First-principles data

Q: What does HSE06 give for Mg2ScSbO6 (R3)?
A: The theoretical minimum vertical gap between the valence and conduction bands is 5.82 eV.

Q: What does r²SCAN give for the (130) facet of Zr4GeN2 (Cmcm) (remark: on (130), with the saddle 0.72 eV below the gas)?
A: The r2SCAN H2O(g) dissociative chemisorption barrier is 0.00 eV.